crystal & space group & method & RPA formation energy per Na atom [eV] \\
\hline
NaZnBi & P4/nmm & derived from the RPA on formation and cohesion (on PBEsol's orbitals) & -0.83 \\